Simulation summary

DFT-PBEsol gives the band of the Hf-O stretch of O bonded to Hf and Ti (mixed with the Hf-O stretch of OH bonded to Hf; one mode per cell) at the reacting site after the step Hf-O-H* + Ti(OMe)4 → Hf-O-Ti(OMe)3* + MeOH (earlier: HfCl4 binds at O-H and loses Cl as HCl, then H2O replaces the grafted group's Cl with OH, releasing HCl (three times)) on Q³ α-cristobalite SiO₂(101) surface (4.9 SiOH nm⁻²) (1.6 nm² cell) (remark: the product may have lower forms) a mean internuclear distance r of the bonds taking part in the stretch of 2.077 Å.